DFT results

When tetragonal LaTaNbCu$_2$ (space group I-4m2) (at the lattice parameters of LaTaNbIr$_2$) is calculated with optB88-vdW, the density of states within about 0.2 eV of the Fermi level is 1.343 states/eV per atom.
When orthorhombic Cu$_3$Ge ((010) in-plane biaxial strain of +3%, no out-of-plane cell relaxation) is calculated with DFT (PBEsol), the density of states within about 0.2 eV of the Fermi level is 0.293 states/eV per atom, the energy relative to the unstrained cell is 20.21 meV/atom and the mean in-plane stress, positive in tension is 8.162 GPa.
When orthorhombic NiAl (space group Pmmn) (at the lattice parameters of NiSi) is calculated with DFT-LDA, the density of states within about 0.2 eV of the Fermi level is 0.526 states/eV per atom and the mean Fermi velocity is 5.012 10⁵ m/s.
We ran mBEEF on orthorhombic WV$_3$N$_4$ (space group Pmm2) (at the lattice parameters of WMo$_3$N$_4$) and found that its density of states within about 0.2 eV of the Fermi level is 0.431 states/eV per atom.
When hexagonal Zr$_2$AlC (space group P6$_3$/mmc) (at the lattice parameters of Nb$_2$AlC) is calculated with r2SCAN meta-GGA, the density of states within about 0.2 eV of the Fermi level is 0.450 states/eV per atom.
We ran r2SCAN+SOC on tetragonal ordered Ti$_{0.5}$Zr$_{0.5}$ (space group I4/mmm) and found that its density of states within about 0.2 eV of the Fermi level is 1.444 states/eV per atom.
We ran r2SCAN meta-GGA on trigonal ZnLaNi$_2$As$_2$ (space group P-3m1) and found that its density of states within about 0.2 eV of the Fermi level is 0.607 states/eV per atom, its Drude plasma energy (mean over directions) is 3.338 eV, its Drude plasma energy (in the basal plane) is 3.458 eV, its Drude plasma energy (along c) is 3.085 eV, its resistivity times mean free path, ρλ (mean over directions) is 15.97 10⁻¹⁶ Ω m² and its resistivity times mean free path, ρλ (in the basal plane) is 15.58 10⁻¹⁶ Ω m².
When TiZn (space group P4/nmm) (on the lattice of TiAg) is calculated with rMS-RPBEl, the density of states within about 0.2 eV of the Fermi level is 0.911 states/eV per atom.
When Ta3W5 (space group Cmmm) is calculated with SCAN+rVV10, the density of states within about 0.2 eV of the Fermi level is 0.458 states/eV per atom.
When trigonal NbVW (space group P-3m1) (applied [0001]–[1-100] shear of +1.8%) is calculated with DFT-LDA, the density of states within about 0.2 eV of the Fermi level is 1.118 states/eV per atom, the energy relative to the unstrained cell is 1.018 meV/atom and the shear stress is 1.251 GPa.
When tetragonal CuAuSn (space group I4mm) is calculated with r2SCAN meta-GGA (remark: doubtful: the k-mesh, or the interpolation on it, may be too coarse), the density of states within about 0.2 eV of the Fermi level is 0.296 states/eV per atom and the mean Fermi velocity is 10.54 10⁵ m/s.
When monoclinic ScPS$_2$ (space group C2/c) is calculated with LAK, the density of states within about 0.2 eV of the Fermi level is 0.404 states/eV per atom.
When InAl2NP2 (space group Cm) is calculated with DFT (PBEsol), the density of states within about 0.2 eV of the Fermi level is 0.024 states/eV per atom, the shear modulus (Hill average) is 48.73 GPa, the Young's modulus (Hill average) is 125.7 GPa, the Poisson's ratio (Hill average) is 0.289, the Vickers hardness (empirical estimate) is 7.358 GPa and the longitudinal speed of sound in a polycrystal is 6.586 km/s.
We ran GAM on LaZrNi2 (space group Amm2) and found that its density of states within about 0.2 eV of the Fermi level is 1.029 states/eV per atom and its mean Fermi velocity is 2.377 10⁵ m/s.
When tetragonal AgGaSn$_2$ (space group P4/mmm) is calculated with DFT (PBEsol), the density of states within about 0.2 eV of the Fermi level is 0.395 states/eV per atom, the mean Fermi velocity is 9.188 10⁵ m/s, the Drude plasma energy (mean over directions) is 8.120 eV, the Drude plasma energy (in the basal plane) is 8.963 eV, the Drude plasma energy (along c) is 6.092 eV and the resistivity times mean free path, ρλ (mean over directions) is 9.310 10⁻¹⁶ Ω m².
We ran r2SCAN+D3(BJ)-ATM on tetragonal NbTi$_3$Ge$_2$ (space group I4mm) and found that its density of states within about 0.2 eV of the Fermi level is 0.726 states/eV per atom.